Computed values

formula & space group & case & functional & result \\
\hline
In3Al4As5Sb2 & Cm & - & r2SCAN & cell length a 7.353 Å; unit-cell edge length b 4.245 Å; c lattice constant 24.40 Å \\
La3Y3ScSe8 & R-3m & - & r2SCAN & cell length a 8.244 Å; c lattice constant 20.75 Å \\
NiAgCu2 & P4/mmm & Fe substituting for Ni, 1 in 8 & r2SCAN & cell length a 2.706 Å; c lattice constant 6.945 Å; average distance from the dopant site to its 12 nearest neighbors 2.550 Å; lattice volume change on a per-atom basis 0.738 % \\
NbIrCu4 & F-43m & Ru substituting for Cu, 1 in 16 & r2SCAN & cell length a 6.750 Å; average distance from the dopant site to its 6 nearest neighbors 2.441 Å; lattice volume change on a per-atom basis 1.445 % \\